{"compound": "Pd₂YGeSi", "space_group": "P4/nmm", "method": "r2SCAN meta-GGA", "E_form [eV/atom]": -0.87}
{"compound": "AlInO₃", "space_group": "Pnma", "method": "r2SCAN meta-GGA", "avg. Bader charge (In) [e]": 1.98, "avg. Bader charge (Al) [e]": 2.59, "avg. Bader charge (O) [e]": -1.52}